Calculated properties

Compound & Space group & Case & Functional & Computed bandgap [eV] & measured \\
\hline
Cu2Sb-type MnZnSb & - & - & r2SCAN+rVV10 & 0.0 & - \\
BePO$_{3}$F & P2$_{1}$ & - & an optimally tuned hybrid & 11.2 & - \\
Na$_{2}$MnO$_{2}$ & P$\bar{1}$ & - & r²SCAN & 0.8 & - \\
Sc$_{2}$Al & I4/mmm & spin-restricted & r²SCAN & 0.0 & - \\
CaAu & Cmcm & - & r²SCAN & 0.0 & - \\
C$_{4}$OS$_{5}$ & P2$_{1}$ & - & HSE06 & 2.5 & - \\
Sr2CoH5 & I4mm & - & DD-r2SCANH with spin-orbit coupling & 1.0 & - \\
BPS$_{3}$ & P2$_{1}$3 & - & DD-r2SCANH & 4.3 & - \\
YAsSe & P4/nmm & - & r²SCAN & 0.0 & - \\
ZrTeI$_{2}$ & C2/m & - & HSE06 & 1.3 & - \\
SrBe$_{3}$O$_{4}$ & P6$_{3}$22 & - & r2SCANh & 5.6 & - \\
NaCaYF$_{6}$ & P3 & - & HSE06 & 10.1 & - \\
Rb$_{2}$Cu$_{2}$TiSe$_{4}$ & P222 & - & HSE06 & 1.8 & - \\
Li$_{3}$BiN$_{2}$ & P$\bar{3}$m1 & - & HSE06 & 1.0 & - \\
Be$_{3}$MnTe$_{4}$ & I$\bar{4}$2m & - & HSE06 & 2.5 & - \\
BaSrGaTaO$_{6}$ & F$\bar{4}$3m & start: r²SCAN & GW (G0W0@r2SCAN) & 6.1 & - \\
KNaB$_{2}$S$_{4}$ & C2 & - & HSE06 & 3.6 & - \\
SrTaF$_{7}$ & Cmcm & - & r²SCAN & 5.7 & - \\
Ag3Ni2F7 & C2/m & - & r2SCAN+U & 1.4 & - \\
Li$_{4}$MoTc$_{2}$O$_{12}$ & Pnma & - & r²SCAN & 2.5 & - \\
BaHI & P4/nmm & - & r²SCAN & 3.2 & - \\
B1 CdTe & - & - & HSE06 & 0.0 & CdTe (cubic, F-43m): band gap 1.45 eV \\
Cs2BaBr4 & I-42d & - & PBE & 4.2 & - \\
Na$_{2}$GeTeO$_{6}$ & R3 & - & HSE06 & 5.0 & - \\